First-principles data

Within HSE06 ΔSCF on r2SCAN geometries, N on O's site next to Si on Hf's site in HfZrO4 (Pc) (polar orthorhombic phase, Hf and Zr in alternate (001) planes, charge -1, on the O site with 2 Hf at 2.12 to 2.24 Å and 2 Zr at 2.15 to 2.26 Å, atom: Hf with 6 O at 2.03 to 2.29 Å and 1 N at 2.23 Å, 2.2 Å from the defect) (remark: such values missed their lab check, which had only other elements; the frozen core may make Hf's shifts 10 to 20% too large) is found to have a change in hafnium 4f binding energy from its perfect-crystal value of -0.49 eV. Within r2SCAN+rVV10+SOC, tantalum atom replacing zirconium in a free-standing 1T-ZrSe2 monolayer (remark: such values missed their lab check) is found to have a (0/+1) CTL above the VBM of 0.42 eV, a (0/+1) CTL below the CBM of 0.27 eV, a CTL (+1/0) w.r.t. vacuum of -5.41 eV, a (−1/0) CTL above the VBM of 0.75 eV, a (−1/0) CTL below the CBM of -0.06 eV and a CTL (0/-1) w.r.t. vacuum of -5.08 eV.